Simulation summary

Na1 Pa1 Se2 (R-3m, #166) by r2SCAN+rVV10 => N_6d(EF) of Pa in states/(eV·Pa atom) 0.38, N_5f(EF) of Pa in states/(eV·Pa atom) 1.15, N_4p(EF) of Se in states/(eV·Se atom) 0.046
O12 Pu1 Rb2 Ta3 (R-3m, #166) by HSE06 hybrid DFT => calculated electronic band gap 2.44 eV
defect chalcopyrite CoGa2S4 by r2SCAN meta-GGA => valence-band separation Ev1 − Ev2 within the VBM spin channel 0.07 eV
Ag5 Ir1 La6 (Cmmm, #65) by r2SCAN meta-GGA => elastic constant C44 14.2 GPa, elastic constant C55 13.9 GPa, elastic constant C66 12.2 GPa